formula  symmetry  system  theory  remark  result
MnPtBr6  R-3  -  r2SCAN+rVV10  doubtful  harmonic average of the effective mass of holes over crystal directions 2.281 m_e
CaCu2O4  Pmna  -  PET-OMAD-S (machine-learned potential)  -  polycrystalline shear modulus in the Voigt-Reuss-Hill approximation 33.53 GPa; Young's modulus E in the Hill approximation 88.45 GPa; Poisson's ratio νH in the Hill approximation 0.319; longitudinal wave velocity of the polycrystalline aggregate 5.285 km/s; polycrystalline transverse sound velocity 2.724 km/s; Debye characteristic temperature from elastic data 395.2 K
ZrFeRhGa  F-43m  -0.75% (001) biaxial strain  HSEsol  doubtful  calculated energy gap 0.75 eV
Mg6SeS5  P-62m  -  DFT-LDA  -  volume 17.7 Å^3/atom